Simulation summary

wurtzite aluminium nitride, defect pair of a substitutional Zn impurity at the Al site and a substitutional Ti impurity at the Al site (ZnAl–TiAl), charge -1, spin 1/2, about Cs symmetry, nucleus: Al with 4 N at 1.85 to 1.90 Å, 3.19 Å from the atom with the most spin, mean of 2 alike | r²SCAN on HSE06 geometries | net spin on the atom (in its Voronoi cell) 0.005 electrons